{"compound": "Sr2Pd4As3", "space_group": "No. 5", "system": "neutral B interstitial (B_i), supercell size: 36 atoms", "method": "r2SCAN", "maximum change in position of a host atom [angstrom]": 0.587}
{"compound": "RuPb3O6", "space_group": "Cmc21", "system": "neutral H interstitial, 40-atom cell", "method": "rVV10", "maximum change in position of a host atom [angstrom]": 0.641}
{"compound": "La7Ir3", "space_group": "P63mc", "system": "neutral La vacancy (site 3 of 3), 40-atom cell", "method": "r2SCAN", "maximum change in position of a host atom [angstrom]": 0.334}
{"compound": "Sc2GeTe", "space_group": "No. 166", "system": "neutral O interstitial (O_i), supercell size: 28 atoms", "method": "r2SCAN", "maximum change in position of a host atom [angstrom]": 0.512}
{"compound": "Ag5Hg4P8Cl5", "space_group": "No. 12", "system": "neutral Cu interstitial (Cu_i), supercell size: 44 atoms", "method": "r2SCAN", "maximum change in position of a host atom [angstrom]": 1.063}
{"compound": "LaSe2", "space_group": "No. 12", "system": "neutral Cu interstitial (Cu_i), supercell size: 24 atoms", "method": "r2SCAN", "maximum change in position of a host atom [angstrom]": 0.315}
{"compound": "Cd3ZnS2Te2", "space_group": "No. 6", "system": "neutral Zn vacancy defect (VZn), supercell size: 32 atoms", "method": "r2SCAN", "maximum change in position of a host atom [angstrom]": 0.257}
{"compound": "YGaAl6N8", "space_group": "P-42m", "system": "neutral Cu interstitial, 32-atom cell", "method": "r2SCAN", "maximum change in position of a host atom [angstrom]": 0.236}
{"compound": "Ca3Cu8Ga3", "space_group": "No. 2", "system": "neutral Ca vacancy defect (VCa) (4-fold site), supercell size: 28 atoms", "method": "PBEsol", "maximum change in position of a host atom [angstrom]": 0.220}
{"compound": "Zn2SSe", "space_group": "No. 8", "system": "neutral Se self-interstitial (Se_i), supercell size: 24 atoms", "method": "PBEsol", "maximum change in position of a host atom [angstrom]": 1.024}
{"compound": "PbSnS2", "space_group": "No. 2", "system": "neutral S-on-Sn antisite (SSn), supercell size: 32 atoms", "method": "r2SCAN", "remark": "doubtful: the cells may differ in a second way, such as a distortion that only some of them made, so their differences needn't come from the stated change", "maximum change in position of a host atom [angstrom]": 0.718}
{"compound": "La2Pd6Sn", "space_group": "No. 147", "system": "neutral Pd self-interstitial (Pd_i), supercell size: 27 atoms", "method": "r2SCAN", "maximum change in position of a host atom [angstrom]": 0.572}